CdInGaSnP4 (I-4); ensemble Monte Carlo (on r2SCAN's valleys corrected by HSE06); fall of the electrons' velocity between the field of its maximum and twice that field: 28 %; maximum drift velocity of electrons: 2.25 10⁷ cm/s; field at which electrons reach 90% of their maximum velocity: 8.1 kV/cm; electron mobility along the field by Monte Carlo: 4400 cm²/(V s); field at the electrons' peak velocity: 11 kV/cm; mean energy of electrons at 100 kV/cm: 0.711 eV
AgCuCdSiTe$_4$ (I$\bar{4}$, No. 82); ensemble Monte Carlo (on r2SCAN's valleys corrected by HSE06); fall of the electrons' velocity between the field of its maximum and twice that field: 5 %; maximum drift velocity of electrons: 0.82 10⁷ cm/s; field at which electrons reach 90% of their maximum velocity: 4.7 kV/cm; electron mobility along the field by Monte Carlo: 2100 cm²/(V s); mean energy of electrons at 100 kV/cm: 0.546 eV; mean velocity of electrons over their first 50 nm at 100 kV/cm: 1.90 10⁷ cm/s
orthorhombic SiS2 (Ibam); ensemble Monte Carlo (on r2SCAN's valleys corrected by HSE06) (remark: with couplings borrowed from higher states); fall of the electrons' velocity between the field of its maximum and twice that field: 11 %; maximum drift velocity of electrons: 0.88 10⁷ cm/s; field at which electrons reach 90% of their maximum velocity: 270 kV/cm; electron mobility along the field by Monte Carlo: 96 cm²/(V s); mean energy of electrons at 100 kV/cm: 0.054 eV; mean velocity of electrons over their first 50 nm at 100 kV/cm: 0.53 10⁷ cm/s